Compound & Symmetry & Functional & Result \\
\hline
trigonal RbAg$_{3}$TeSe & P3m1, trigonal & DFT (PBEsol) & bulk modulus 13 GPa \\
tetragonal FrBa$_{2}$F$_{5}$ (francium barium fluoride) & I4/mmm, tetragonal & DFT (r2SCAN) & formation energy -3.7 eV per atom \\